Computed values

r²SCAN predicts that the Mössbauer hyperfine parameters of 121Sb in hexagonal Ti5CuSb3 (P63/mcm) has a chemical isomer shift of antimony with respect to InSb of 1.97 mm/s, a quadrupolar coupling constant at the Sb nucleus of 2.71 mm/s, an antimony electric field gradient (Vzz) of -6.17 ×10²¹ V/m² and a ηQ(Sb) of 0.87.
r2SCAN+rVV10 predicts that the 121Sb Mössbauer spectrum of La6SbTe3S2 (C2/m) has a chemical isomer shift of antimony with respect to InSb of 1.14 mm/s, a quadrupolar coupling constant at the Sb nucleus of -0.38 mm/s, an antimony electric field gradient (Vzz) of 0.86 ×10²¹ V/m² and a ηQ(Sb) of 0.64.
r²SCAN gives the Mössbauer hyperfine parameters of 121Sb in monoclinic NiPtSb (P21/m) a chemical isomer shift of antimony with respect to InSb of 1.88 mm/s, a quadrupolar coupling constant at the Sb nucleus of 2.23 mm/s, an antimony electric field gradient (Vzz) of -5.09 ×10²¹ V/m² and a ηQ(Sb) of 0.54.
r2SCAN+rVV10 gives the 121Sb Mössbauer spectrum of RbHgSbSe3 (P21/c) a chemical isomer shift of antimony with respect to InSb of -5.20 mm/s, a quadrupolar coupling constant at the Sb nucleus of 7.88 mm/s, an antimony electric field gradient (Vzz) of -18.0 ×10²¹ V/m² and a ηQ(Sb) of 0.18.
r²SCAN gives the 121Sb Mössbauer spectrum of IrSbTe (P21/c) a chemical isomer shift of antimony with respect to InSb of 0.47 mm/s, a quadrupolar coupling constant at the Sb nucleus of -13.99 mm/s, an antimony electric field gradient (Vzz) of 31.9 ×10²¹ V/m² and a ηQ(Sb) of 0.12.
r2SCAN+rVV10 predicts that the Mössbauer hyperfine parameters of 121Sb in monoclinic Ba3Sn2Sb2 (C2/m) has a chemical isomer shift of antimony with respect to InSb of 0.63 mm/s, a quadrupolar coupling constant at the Sb nucleus of -13.75 mm/s, an antimony electric field gradient (Vzz) of 31.4 ×10²¹ V/m² and a ηQ(Sb) of 0.01.
r2SCAN+rVV10 predicts that the Mössbauer hyperfine parameters of 121Sb in monoclinic Sr2Au2Sb (C2/m) has a chemical isomer shift of antimony with respect to InSb of 0.95 mm/s, a quadrupolar coupling constant at the Sb nucleus of 6.86 mm/s, an antimony electric field gradient (Vzz) of -15.7 ×10²¹ V/m² and a ηQ(Sb) of 0.47.
r2SCAN+rVV10 gives the Mössbauer hyperfine parameters of 121Sb in tetragonal Li2AgSbSe4 (I-4) a chemical isomer shift of antimony with respect to InSb of 1.03 mm/s, a quadrupolar coupling constant at the Sb nucleus of -0.51 mm/s, an antimony electric field gradient (Vzz) of 1.16 ×10²¹ V/m² and a ηQ(Sb) of 0.00.
r²SCAN predicts that the Mössbauer hyperfine parameters of 121Sb in trigonal ZrTiCSb (P-3m1) has a chemical isomer shift of antimony with respect to InSb of 0.06 mm/s, a quadrupolar coupling constant at the Sb nucleus of 10.52 mm/s, an antimony electric field gradient (Vzz) of -24.0 ×10²¹ V/m² and a ηQ(Sb) of 0.00.
r²SCAN gives the Mössbauer hyperfine parameters of 121Sb in tetragonal Pt5SiSb (P4/mmm) a chemical isomer shift of antimony with respect to InSb of 0.54 mm/s, a quadrupolar coupling constant at the Sb nucleus of -3.36 mm/s, an antimony electric field gradient (Vzz) of 7.67 ×10²¹ V/m² and a ηQ(Sb) of 0.00.
r²SCAN predicts that the Mössbauer hyperfine parameters of 121Sb in cubic Hf3Ni3Sb4 (I-43d) has a chemical isomer shift of antimony with respect to InSb of 1.86 mm/s, a quadrupolar coupling constant at the Sb nucleus of 4.69 mm/s, an antimony electric field gradient (Vzz) of -10.7 ×10²¹ V/m² and a ηQ(Sb) of 0.00.
r²SCAN gives the Mössbauer hyperfine parameters of 121Sb in rhombohedral Sc2SbSe (R-3m) a chemical isomer shift of antimony with respect to InSb of 1.51 mm/s, a quadrupolar coupling constant at the Sb nucleus of 0.22 mm/s, an antimony electric field gradient (Vzz) of -0.50 ×10²¹ V/m² and a ηQ(Sb) of 0.00.